Calculated properties

At the PBEsol level, MnVAsSb (#156) (external pressure of 6 GPa) shows a density of states N(E) averaged over approximately E$_{F}$ ± 0.2 eV of 0.859 states/eV per atom, a Fermi-surface average of v$_{F}$ of 2.319 10⁵ m/s, a spin polarisation of the electronic states near the Fermi level of -18.81 % and a largest local magnetic moment (spin contribution) of 2.372 μB.
At the LDA level, cubic ZrN shows a density of states N(E) averaged over approximately E$_{F}$ ± 0.2 eV of 0.323 states/eV per atom and a Fermi-surface average of v$_{F}$ of 10.42 10⁵ m/s.
According to LAK, Ti5C2N3 (C2/m) (+1.5% biaxial strain in the (001) plane) has a density of states N(E) averaged over approximately E$_{F}$ ± 0.2 eV of 0.340 states/eV per atom.
According to PBE, rock-salt GaSb has a density of states N(E) averaged over approximately E$_{F}$ ± 0.2 eV of 0.591 states/eV per atom, a Fermi-surface average of v$_{F}$ of 11.31 10⁵ m/s and a relative energy E$_{rel}$ (reference: Pm$\bar{3}$m structure) of -87.20 meV/atom.
At the r2SCAN level, an ultrathin sheet of TaMoS$_{4}$ (in-plane strain: +1.5%, biaxial) shows a density of states N(E) averaged over approximately E$_{F}$ ± 0.2 eV of 0.374 states/eV per atom.
At the r2SCAN level, Cr$_{3}$MnSe$_{4}$ (#10) shows a density of states N(E) averaged over approximately E$_{F}$ ± 0.2 eV of 0.717 states/eV per atom, a spin polarisation of the electronic states near the Fermi level of -21.47 % and a largest local magnetic moment (spin contribution) of 4.041 μB.
According to PBEsol, TaWC$_{2}$ (#12) has a density of states N(E) averaged over approximately E$_{F}$ ± 0.2 eV of 0.344 states/eV per atom.
According to PBE, CoAg$_{2}$Cu (#187) ((0001) plane strained biaxially by +1%, remaining dimensions unchanged) has a density of states N(E) averaged over approximately E$_{F}$ ± 0.2 eV of 0.706 states/eV per atom, a Fermi-surface average of v$_{F}$ of 4.424 10⁵ m/s, a spin polarisation of the electronic states near the Fermi level of -54.97 %, a largest local magnetic moment (spin contribution) of 1.829 μB, an elastic strain energy of 2.219 meV/atom and a ⟨σ$_{∥}$⟩ (tension positive) of 2.768 GPa.
At the PBE level, ZrPt$_{2}$NiSi$_{4}$ (#6) (uniaxially strained by -2.4% along [001]) shows a density of states N(E) averaged over approximately E$_{F}$ ± 0.2 eV of 0.538 states/eV per atom, an elastic strain energy of 2.130 meV/atom and an axial stress under uniaxial loading (tensile positive) of -1.900 GPa.
According to LDA, Ti4VCN4 (Immm) (-1.5% biaxial strain in the (001) plane, other dimensions held) has a density of states N(E) averaged over approximately E$_{F}$ ± 0.2 eV of 0.439 states/eV per atom.
According to PBE, TaAl (Cmmm) has a density of states N(E) averaged over approximately E$_{F}$ ± 0.2 eV of 0.376 states/eV per atom and a Fermi-surface average of v$_{F}$ of 5.553 10⁵ m/s.
According to PBEsol, HfWN$_{2}$ (#187) has a density of states N(E) averaged over approximately E$_{F}$ ± 0.2 eV of 0.174 states/eV per atom and a Fermi-surface average of v$_{F}$ of 2.811 10⁵ m/s.
At the LDA level, NiPd$_{2}$In (#216) (external pressure of 4 GPa) shows a density of states N(E) averaged over approximately E$_{F}$ ± 0.2 eV of 0.510 states/eV per atom and a Fermi-surface average of v$_{F}$ of 5.237 10⁵ m/s.
According to r2SCAN, stannite-type Cu$_{2}$FeSnSe$_{4}$ (remark: not the ground state) has a density of states N(E) averaged over approximately E$_{F}$ ± 0.2 eV of 0.138 states/eV per atom, a spin polarisation of the electronic states near the Fermi level of -0.04 % and a largest local magnetic moment (spin contribution) of 3.184 μB.
At the PBEsol level, NiSb (#216) shows a density of states N(E) averaged over approximately E$_{F}$ ± 0.2 eV of 0.805 states/eV per atom, a Fermi-surface average of v$_{F}$ of 7.017 10⁵ m/s and a relative energy E$_{rel}$ (reference: P63/mmc structure) of 548.5 meV/atom.
At the rev-vdW-DF2 level, Cd₄SSeTe₂ (Pm) shows a density of states N(E) averaged over approximately E$_{F}$ ± 0.2 eV of 0.241 states/eV per atom.
According to rSCAN, FeB-type YNi (under biaxial strain of +0.8% in the (001) plane) has a density of states N(E) averaged over approximately E$_{F}$ ± 0.2 eV of 0.702 states/eV per atom.
At the rSCAN level, ordered W$_{0.25}$Mo$_{0.75}$N (#164) shows a density of states N(E) averaged over approximately E$_{F}$ ± 0.2 eV of 0.348 states/eV per atom.
According to PBEsol+SOC, LaH2 (P42/mnm) has a density of states N(E) averaged over approximately E$_{F}$ ± 0.2 eV of 0.505 states/eV per atom.
At the PBEsol+U level, MoOS (P4/nmm) (remark: doubtful: it relaxed to a cell whose proportions differ from the given one's by over 8%) shows a density of states N(E) averaged over approximately E$_{F}$ ± 0.2 eV of 0.287 states/eV per atom.
According to PBE, CuPt$_{2}$FeO$_{4}$ (#12) (under biaxial strain of +1.5% in the (010) plane) has a density of states N(E) averaged over approximately E$_{F}$ ± 0.2 eV of 0.602 states/eV per atom, a spin polarisation of the electronic states near the Fermi level of -17.12 %, a largest local magnetic moment (spin contribution) of 1.441 μB, an elastic strain energy of 5.879 meV/atom and a ⟨σ$_{∥}$⟩ (tension positive) of 5.782 GPa.
According to LDA, Pt$_{2}$S$_{2}$SeTe (#8) has a density of states N(E) averaged over approximately E$_{F}$ ± 0.2 eV of 0.236 states/eV per atom.
According to PBE, C15 ZrV$_{2}$ has a density of states N(E) averaged over approximately E$_{F}$ ± 0.2 eV of 2.067 states/eV per atom.
At the revTPSS level, delta2-MoN (uniaxially strained by +3% along [11$\bar{2}$0]) shows a density of states N(E) averaged over approximately E$_{F}$ ± 0.2 eV of 0.469 states/eV per atom and a Fermi-surface average of v$_{F}$ of 6.857 10⁵ m/s.